Al5Pd4Si3 in P-43m, #215 (wavelength: 585, thickness: 10) was studied in PBEsol, from the optical spectrum, where its ħω_p (Drude) equals 6.16 eV.